Simulation summary

[DFT-r2SCAN] a-InGaZnO₄ model prepared by cooling at 270 K/ps, Zn atom (bonded to 4 O; 3.95 Å from the defect) at an O vacancy holding one H (charge -1; as H on metal; the missing O was bonded to 2 In and 1 Ga; nearest metals Zn at 1.7 Å, In at 2.0 Å, In at 2.5 Å, Zn at 3.0 Å and Ga at 3.5 Å) (remark: such values missed their lab check; a learned potential made the glass; it may ionize in a larger cell; metals trap two of the electrons, and in HSE06 such forms are almost never as stable as charge +1): C_Q(⁶⁷Zn) = 27.7 MHz, electric field gradient asymmetry parameter = 0.64